Simulation summary

alpha-silver metavanadate | r²SCAN | bulk modulus 42 GPa
RhPtIn4 (P4/mmm) | r²SCAN | bulk modulus 107 GPa
ordered CdSiAs1.5P0.5 (C2) | r²SCAN | bulk modulus 72 GPa
sanguite (KCuCl3) (P21/c) | r²SCAN | bulk modulus 18 GPa